Task: estimate the LDA result for a neutral hydrogen interstitial (H_i) in ordered Hf0.25Zr0.75O2 [I-42m] (24-atom cell, μ_i = μ_i(pure element)).
Answer: formation enthalpy 2.53 eV

Task: estimate the PET-OMat-S (machine-learned potential) result for a neutral silicon monovacancy (V_Si) (site 1 of 2) in NbTi3Si4 [Pmmm] (32-atom cell, μ_i = μ_i(pure element)).
Answer: formation enthalpy 1.97 eV

Task: estimate the revPBE result for a neutral In-on-As antisite (site 2 of 7) in In2Ga5As7 [P1] (28-atom cell, from the pure elements) (remark: doubtful: it includes the strain energy of another functional's geometry).
Answer: formation enthalpy 2.21 eV

Task: estimate the PBE result for neutral antisite indium on the gallium sublattice (In_Ga) in LuIn2GaO6 [R3] (40-atom cell, μ_i = μ_i(pure element)).
Answer: formation enthalpy 0.68 eV

Q: What does PBE give for a neutral thallium monovacancy (V_Tl) in thallium bismuth diselenide (TlBiSe2) [R-3m] (28-atom cell, μ_i = μ_i(pure element)) (remark: doubtful: it includes the strain energy of another functional's geometry)?
A: The formation enthalpy is 0.85 eV.

Q: What does vdW-DF-C09 give for neutral antisite carbon on the silicon sublattice (C_Si) in NbSiC2 [P63mc] (32-atom cell, μ_i = μ_i(pure element)) (remark: doubtful: it includes the strain energy of another functional's geometry)?
A: The formation enthalpy is 3.65 eV.

Q: What does PBEsol give for neutral antisite manganese on the cobalt sublattice (Mn_Co) in MnCoGa2 [I4/mmm] (32-atom cell, μ_i = μ_i(pure element))?
A: The formation enthalpy is 0.35 eV.

Task: estimate the PBE+D3(BJ) result for neutral antisite iodine on the mercury sublattice (I_Hg) in ordered Mg0.5Hg0.5I2 [P21/m] (24-atom cell, μ_i = μ_i(pure element)).
Answer: formation enthalpy 1.31 eV